| Compound | Space group | Functional | Remark | Result |
|---|---|---|---|---|
| CrAg5 | Cmmm | DFT (PBEsol) | doubtful: it relaxed to a cell whose proportions differ from the given one's by over 8% | D(E) averaged from about 0.4 eV below to about 0.4 eV above E_F 0.338 states/eV per atom; maximum zone-centre phonon frequency ω_max of the modelled cell 197.8 cm^-1; largest on-site spin moment 3.849 Bohr magnetons |
| LaPdHgGa2 | F222 | HSE06 hybrid DFT | - | D(E) averaged from about 0.4 eV below to about 0.4 eV above E_F 0.485 states/eV per atom |
| BaSr3Ni4Si4 | I4mm | HSEsol+SOC | - | D(E) averaged from about 0.4 eV below to about 0.4 eV above E_F 0.504 states/eV per atom |
| Ti2NbIr9 | P-3m1 | DFT-LDA | - | D(E) averaged from about 0.4 eV below to about 0.4 eV above E_F 0.568 states/eV per atom; enthalpy of mixing ΔH_mix from the Pm-3m end members TiIr3 and NbIr3 -8.500 meV/atom |
| Al6MoWCo4 | I4/mmm | revTPSS | - | D(E) averaged from about 0.4 eV below to about 0.4 eV above E_F 0.570 states/eV per atom; spin polarization near the Fermi level 16.27 %; largest on-site spin moment 0.345 Bohr magnetons |
| V3Cr2W7 | Immm | r2SCAN meta-GGA | - | D(E) averaged from about 0.4 eV below to about 0.4 eV above E_F 0.489 states/eV per atom; maximum zone-centre phonon frequency ω_max of the modelled cell 325.4 cm^-1; enthalpy of mixing ΔH_mix from the Fm-3m end members VW3 and VCr3 33.58 meV/atom |
| AuIn4 | Ccce | TASK | - | D(E) averaged from about 0.4 eV below to about 0.4 eV above E_F 0.345 states/eV per atom |
| Sn2Ge7Si | Cm | LDA+SOC | - | D(E) averaged from about 0.4 eV below to about 0.4 eV above E_F 0.068 states/eV per atom |
| Nb8AlGaGe2 | P422 | r²SCAN+SOC | - | D(E) averaged from about 0.4 eV below to about 0.4 eV above E_F 0.671 states/eV per atom |
| MgScNi4 | F-43m | OFR2 | - | D(E) averaged from about 0.4 eV below to about 0.4 eV above E_F 0.838 states/eV per atom |
| Sr2Bi3 | C2/m | r2SCAN meta-GGA | - | D(E) averaged from about 0.4 eV below to about 0.4 eV above E_F 0.393 states/eV per atom; maximum zone-centre phonon frequency ω_max of the modelled cell 124.6 cm^-1 |
| Sc2InTe2S2 | C2/m | DFT-LDA | - | D(E) averaged from about 0.4 eV below to about 0.4 eV above E_F 0.332 states/eV per atom; maximum zone-centre phonon frequency ω_max of the modelled cell 317.6 cm^-1 |